DFT results

crystal	case	theory	remark	result
Ti_3 on hydroxylated monoclinic HfO₂(-111), terminal OH density 2.3 nm⁻², bridging OH density 2.3 nm⁻²	best structure found, including reacted configurations	GGA-PBEsol	the same calculation in r2SCAN+rVV10 missed its lab check; it reacts with the surface, and a lower structure may well be missing	formation energy per atom with respect to bulk metal 0.86 eV; mean adsorption energy per atom relative to free atoms (positive = exothermic) 4.96 eV
Pd_2 supported on CH₃-passivated Si(111), every top-layer Si atom capped by a single CH₃	most stable cluster geometry obtained, surface reaction not included	GGA-PBEsol	the same calculation in r2SCAN+rVV10 missed its lab check; an atom lies within the surface; the lowest form lies wholly beneath the top layer; a much lower form may have been missed; rests on an intact structure that is metastable against reacting with the surface; a lower structure may have been missed; the heaped form may be barely stable, or a saddle; the flat form isn't level	formation energy per atom with respect to bulk metal 0.46 eV; mean adsorption energy per atom relative to free atoms (positive = exothermic) 3.99 eV
cluster of 3 W atoms on the bare InP(110) surface	best structure found, including reacted configurations	GGA-PBEsol	the same calculation in r2SCAN+rVV10 missed its lab check; may include a change of the surface itself; an atom lies within the surface; the lowest form lies wholly beneath the top layer; it reacts with the surface, and a lower structure may well be missing	formation energy per atom with respect to bulk metal 1.69 eV; mean adsorption energy per atom relative to free atoms (positive = exothermic) 7.46 eV
3-atom Pt cluster on the β-Si₃N₄(10-10) surface with NH₂ and NH groups at 4.5 and 4.5 per nm², respectively	most stable cluster geometry obtained, surface reaction not included	GGA-PBEsol	the same calculation in r2SCAN+rVV10 missed its lab check; may include a change of the surface itself	formation energy per atom with respect to bulk metal 2.07 eV